Within r2SCAN+D4, monoclinic Bi3SbTe6 (space group Cm) is found to have an average volume per atom of 34.9 Å³ per atom.
Within r²SCAN, Al2Te3 (space group Cc) is found to have an average volume per atom of 32.5 Å³ per atom.
trigonal CsTmW2O8 (space group P-3m1) was studied in HSE06, where its average volume per atom equals 21.8 Å³ per atom.
Within PBEsol, tetragonal Pd2Be (space group I4/mmm) is found to have an average volume per atom of 12.1 Å³ per atom.